Calculated properties

At the r2SCAN shifted to the HSE06 gap level, NaBe2GaCl6 (sodium beryllium gallium chloride) (#15) shows a refractive index at long wavelengths of 1.77, an electronic permittivity of 3.13, a refractive index at 589 nm of 1.80, a birefringence at long wavelengths of 0.041, a birefringence at 589 nm of 0.044 and a Abbe number of 33. According to r2SCAN+U, CaCrF5 (C2/c) has a bulk over shear modulus of 2.28, a longitudinal sound speed of 6.40 km/s, a transverse sound speed of 3.37 km/s, a mean sound speed of 3.76 km/s, a Debye temperature of 464 K and a minimum lattice thermal conductivity of 1.3 W/(m K). According to hybrid DFT (HSE06), RbMnCrSe3 (rubidium manganese chromium selenide) (#11) has a theoretical band gap of 1.91 eV. At the DFT (r2SCAN) level, HfMoAg intermetallic (#129) shows a mean Bader basin volume (Hf) of 14.8 Å³, a mean Bader basin volume (Mo) of 19.3 Å³ and a mean Bader basin volume (Ag) of 19.4 Å³. According to hybrid DFT (HSE06), Ce2HoYN4 (cerium holmium yttrium nitride) (#10) (remark: 4f levels left out) has a theoretical band gap of 0.00 eV. At the r2SCAN+U level, Li2VO8P2 (#14) shows a bulk over shear modulus of 0.80, a longitudinal sound speed of 5.30 km/s, a transverse sound speed of 3.63 km/s, a mean sound speed of 3.96 km/s, a Debye temperature of 530 K and a minimum lattice thermal conductivity of 1.4 W/(m K). According to r2SCAN+U, MnAl2WO8 (manganese aluminum tungsten oxide) (#65) has an electrons per atom (filled shells, O 2p) of 5.0 and a band centre from the valence band top (filled shells, O 2p) of -3.34 eV. At the DFT (r2SCAN) level, Zr2Ta3Ga4 (P21/c) shows a bulk modulus of 161 GPa.